When wurtzite-type GaN with boron substituted on 4.17% of the cation sites (uniform switching path through layered-hexagonal, (0001) film, ε_biax = 0%, one quasirandom Ga46B2N48 cell) is calculated with DFT-r2SCAN (remark: not checked against measurements), the polarization switching barrier is 526.1 meV per formula unit and the energy of the switched state referenced to the as-built state, dopants staying on the same sites is 0.0 meV per formula unit.
When the band of the bend of GeH bonded to Ge and two Si (2 modes per cell) at the reacting site before the step GeH3* → GeH* + H2(g) (at two bonded surface atoms (Ge-GeH3 and Ge-H)) on otherwise hydrogen-covered silicon (110) face (cell area 1.3 nm²) is calculated with rev-vdW-DF2 (remark: not checked against measurements), the IR intensity per cell with the field normal to the surface is 1.5 km/mol.
We ran RPBE//rev-vdW-DF2 on *Al(CH3)2ClI → *Al(CH3)2Cl + *I on theta-CuAl2(001) (Al-terminated) (remark: the saddle has no imaginary mode on a rigid slab) and found that its reaction barrier measured from the adsorbed reactant is 0.31 eV.
When yttrium-doped Al0.67Sc0.33N, hexagonal BN-like polymorph with planarity enforced, 8.33% cation-site doping (ε_xx = ε_yy = 0% referred to the wurtzite phase's (0001) plane, one SQS realization, Al28Sc16Y4N48) is calculated with DFT-r2SCAN (remark: not checked against measurements), the cell length a is 3.329 Å and the unit-cell dimension along the c axis is 4.591 Å.
When the gas-phase dissociative ionization e⁻ + LaH(OMe)2 → LaH(OMe) + OCH3⁺ (rearranged) + 2 e⁻ is calculated with B2GP-PLYP-D3(BJ)//ωB97X-D3(BJ) (remark: not checked against measurements), the thermochemical reaction threshold ΔE(0 K) is 11.96 eV.
When the reaction C3H7Cl2OSi* + H* → C3H8Cl2OSi at a full inhibitor layer of trichloro(propyl)silane (bound by Si(nPr)Cl3 + H* → SiC3H7Cl2* + HCl; 2.5 per nm²) on a-HfO2 (6.7 OH/nm²) (1.19 nm² supercell) is calculated with r²SCAN+rVV10 (remark: one patch of a glass that a learned potential made), the H–O separation at the saddle point for the bond that forms is 1.06 Å, the O–H separation at the saddle point for the bond that breaks is 1.48 Å, the Cl–Hf separation at the saddle point for the bond that breaks is 3.88 Å, the O–Hf separation at the saddle point for the bond that breaks is 2.26 Å, the lower bound for the imaginary normal-mode frequency of the first-order saddle point is 367 1/cm and the ZPE correction to E_a is -0.09 eV.
When a parallel bilayer of WS2 on MoS2 midway between AbA BcB and AbA CaC stacking (sites lettered from the bottom, anions in capitals, strained to a common lattice) is calculated with HSE06-D3(BJ) on r²SCAN+rVV10 geometries (remark: not checked against measurements; sensitive to the layer spacing, which this method didn't relax), the energy measured from that of the AbA BcB registry is 24.26 meV per unit cell.
We ran r²SCAN-D4/SMD//B3LYP-D4 with no outer waters on C4H4NO2⁻ binding to [Ru(H2O)6]³⁺ in water (giving [Ru(C4H4NO2)(H2O)5]²⁺ + H2O) (ligand, in any protonation state: succinimidate) (remark: the same calculation in ωB97M-V/SMD missed its lab check; the method's mean absolute error on like measurements is 8.8 log units) and found that its log10 of the complex formation constant at 25 °C is 25.9.
When the gas-phase ligand exchange SiCl4 + AlI3 → SiCl3I + AlClI2 is calculated with r²SCAN-D4//ωB97X-D3(BJ) (remark: not checked against measurements), the activation enthalpy ΔH‡ at 298 K for the singlet pathway from isolated reactants is 73.8 kJ mol⁻¹.
When interstitial Ir in amorphous Ni50Ta50 (starting positions at the largest voids, after relaxation, mean over sites) is calculated with DFT-r2SCAN (remark: not checked against measurements; a learned potential made the glass), the dissolution energy relative to bulk Ir is -0.54 eV and the solution energy at the easiest hop's saddle against bulk Ir is 1.15 eV.
When an O vacancy with added H and F near the interface of amorphous Al2O3 on bixbyite In2O3(001) (0.1 Å from interface 1 on the amorphous Al2O3 side) is calculated with DFT-r2SCAN (remark: one site in one model; this method missed its lab check), the r(O-H) at charge +2 is 0.987 Å, the oxygen–hydrogen harmonic stretching wavenumber, charge state +2 is 3231 1/cm, the anharmonic ν(O-H), q = +2 is 2915 1/cm, the harmonic O-D stretch wavenumber at charge state +2 is 2352 1/cm and the anharmonic stretch wavenumber of the O-D bond, charge +2 is 2186 1/cm.
We ran rev-vdW-DF2 on AsH2(tBu) adsorbed on bare Cu(111) (undissociated, 1.14 molecules/nm²) and found that its d_min(As_ads-Cu_surf) is 2.39 Å.
When RuO4 adsorbed on a full inhibitor layer of (dimethylamino)trimethylsilane (bound by SiMe3(NMe2) → SiC5H14N* + ½ H2; 1.9 per nm²), less one molecule per cell, on clean (0001) surface of ruthenium (1.57 nm² supercell) is calculated with transition-state theory on optB88-vdW//r²SCAN+rVV10 (remark: not checked against measurements; with estimated vibrations), the Arrhenius E_a for molecular desorption at 250 °C is 3.94 eV, the log10 of the rate coefficient for molecular desorption in s⁻¹ at 150 °C is -29.2, the log10 of the rate coefficient for molecular desorption in s⁻¹ at 250 °C is -20.2 and the log10 of the rate coefficient for molecular desorption in s⁻¹ at 350 °C is -14.1.
When the RuSi(110)/Cl/RuSi(110) sandwich (CsCl-type RuSi, 6.7 Cl atoms per nm²) (stacking from bottom to top, close-packed rows parallel) is calculated with PBEsol + Landauer transport (remark: the same calculation in r2SCAN missed its lab check on sharp joins of pure metals; an idealized interface), the RA is 6.53 fΩ m², the average probability of electron reflection is 74.8 % and the G/A (Landauer) is 0.1146 ×10¹⁵ S/m².
We ran DD-PBE0 on HSE06 geometries on a N_i center in β-Ga2O3 (charge +2, spin 1/2, about C1 symmetry, nucleus: Ga with 6 O at 1.91 to 2.17 Å, 3.28 Å from the atom with the most spin) (remark: the isotropic part lacks core polarization) and found that its isotropic hyperfine parameter a(⁶⁹Ga) is 28.7 MHz and its anisotropic part (A∥ − a_iso)/2 of the ⁶⁹Ga hyperfine interaction is 3.36 MHz.
We ran DFT-r2SCAN on the Y_Al–H_i center in sapphire (Al2O3) (charge state -1, C3 symmetry) and found that its length of the defect's H-Al bond is 1.596 Å and its net spin magnetic moment is 0 μ_B.
When the aqueous conversion of [Ru(C2H3O3)(H2O)4]²⁺ (octahedral, doublet, ligand bound by 1 alcohol OH and 1 carboxyl O, protonated at coordinated alcohol O) to [Ru(C2H3O3)(H2O)5]²⁺ (octahedral, doublet, ligand bound by 1 alcohol O, protonated at carboxyl O) (balanced by liquid water; ligand, in any protonation state: glycolate) is calculated with PBE0-D3(BJ)/SMD//B3LYP-D4 with no outer waters (remark: not checked against measurements), the ΔG° at 25 °C is 14.9 kJ mol⁻¹.
We ran ωB97M(2) with measured sublimation enthalpies on the reaction Rh(acac)3(g) + 9 O2(g) → Rh(s) + 9 CO2(g) + 6 CO(g) + 21/2 H2(g) (acac: acetylacetonate) (remark: the same calculation in ωB97M-V missed its lab check) and found that its enthalpy of reaction at 298 K is -31.40 eV.
We ran ωB97M-V//ωB97X-D3(BJ) on the dipolar dissociation (DD) channel e⁻ + Si(NH2)4 → [NH2]⁻ + [Si(NH2)3]⁺ + e⁻ (gas phase) (remark: not checked against measurements) and found that its thermochemical reaction threshold ΔE(0 K) is 9.48 eV.
We ran r²SCAN on r²SCAN+rVV10 geometries on a Si atom (bonded to 3 H and Cl) of intact adsorbed SiH3Cl on clean (110) surface of RuAl (θ = 1.00 nm⁻²) (remark: at best metastable, as a reacted form is lower) and found that its net Bader charge of the silicon atom in the ground state is 2.65 e, its Bader charge on core-ionised Si, counting the hole's positive charge is 1.55 e and its change in adsorbate Bader electron population from the ground state to the core-hole state (overestimates electron transfer) is 0.64.
We ran HSE06 on r²SCAN geometries on an O atom (bonded to 2 Ga and 1 Zn at 1.83 to 1.91 Å) in amorphous InGaZnO4 (a-InGaZnO4) (quenched structure 6, no defects) (remark: such values missed their lab check; a learned potential made the glass) and found that its ¹⁷O quadrupole coupling C_Q (eQV_zz/h) is 5.56 MHz.
When the band of the C-O stretch of CO bonded to Mo (the lower in wavenumber of 2 such; 4 modes per cell) at the reacting site after the step Mo(CO)6 → Mo(CO)5* + CO on α-cristobalite SiO2(101) with 4.9 single silanols per nm² (1.6 nm² cell) is calculated with DFT-PBEsol (remark: not checked against measurements; the product may have lower forms), the IR intensity per cell with the field normal to the surface is 730 km/mol.
We ran rev-vdW-DF2 on the sublimation Zr2(thd)2(OiPr)6(s) → Zr2(thd)2(OiPr)6(g) (molecular crystal, space group P-1, 1 formula unit per primitive cell, an ordered model of a disordered crystal) (remark: this method missed its lab check on differences between like compounds; probably too high, as the crystal has no thermal expansion or disorder; a very soft mode may overstate the entropy and pressure) and found that its entropy change on sublimation at 298 K and 1 bar is 329 J/(mol K).
When the gas-phase reaction e + Ti(NH3) → NH3⁺ + Ti + 2e is calculated with r²SCAN-D4//ωB97X-D3(BJ) (remark: not checked against measurements; a ground state's spin is unsure), the thermochemical reaction threshold ΔE(0 K) is 10.89 eV.
We ran HSE06 (relaxed in HSE06) on O-site F in amorphous In-Zn mixed oxide ([In]:[Zn] = 1:1) (threefold O site in the pristine host with Zn at 1.96 Å and In at 2.02 and 2.14 Å, E_F = E_C, ½F2 and ½O2 as references) (remark: a learned potential made the glass; not checked against measurements; one site in one model) and found that its E_f (q = +1) is -1.45 eV and its E_f (q = -1) is 0.42 eV.
When Ca and Hf co-doped wurtzite AlN (16.7% and 16.7% of cation sites, respectively) ((0001) film, +2% epitaxial strain, one Al32Ca8Hf8N48 SQS supercell) is calculated with DFT-PBEsol (remark: not checked against measurements), the static relative permittivity ε_r normal to c at constant strain is 10.59 and the ε_∥(0) for E ∥ c at fixed strain is 14.11.
When H2O2 adsorbed on a bare NiSi(010) slab, Pnma convention with the shortest lattice constant along b (undissociated, 0.89 molecules/nm²) is calculated with r²SCAN+rVV10 (remark: the thin slab distorts; the surface is metastable, as it has a lower form; at best metastable, as a reacted form is lower in r2SCAN+rVV10), the q_ads (Bader, net) is -0.24 e and the adsorption-induced work function change is 0.04 eV.
We ran RPBE on rescaled rev-vdW-DF2 geometries on out-diffusion of hydrogen at the (110) face of tungsten (1.8 × 10¹⁴ H atoms/cm², migration from the most favorable site 2.15–4.3 Å deep to the most favorable one no deeper than 2.15 Å) and found that its overall activation barrier E_a (not ZPE-corrected) is 0.42 eV.
When an isolated neutral Br–Hf atom pair (lowest potential curve found, separated-atom asymptote set to zero) is calculated with scalar-relativistic r²SCAN (remark: not checked against measurements; lacks spin-orbit coupling, which matters here), the interaction energy at a separation of 1.8 Å is 2.593 eV, the interaction energy at a separation of 2 Å is -2.096 eV and the interaction energy at a separation of 2.2 Å is -3.969 eV.
We ran RPBE on rescaled r²SCAN geometries on a neutral V_Al center in Al3Nb (No. 139) (energetically preferred site on the Al sublattice, atom removed to a reservoir of elemental aluminum) (remark: not checked against measurements) and found that its defect formation energy is 2.07 eV.
We ran rev-vdW-DF2 on SiH2Br* on Si-terminated C54-TiSi2(111) and found that its d_min(Si–Ti), adsorbate Si to surface Ti is 2.60 Å, its minimum Si(ads)-Si(surf) bond distance is 2.81 Å, its d_min(Br–Si), adsorbate Br to surface Si is 2.81 Å, its silicon–hydrogen bond length in the adsorbate is 1.50 Å and its silicon–bromine bond length in the adsorbate is 2.41 Å.
When Tl (P63/mmc) is calculated with RPBE + Boltzmann transport with electron-phonon scattering (remark: the phonons aren't converged), the phonon-limited electrical resistivity along a at 295 K is 31.6 μΩ-cm, the phonon-limited electrical resistivity along c at 295 K is 20.7 μΩ-cm, the phonon-limited ρ (295 K, from direction-averaged σ) is 26.9 μΩ-cm and the phonon-limited electron mean free path at 295 K, calculated as ρλ divided by the phonon-limited resistivity is 4.68 nm.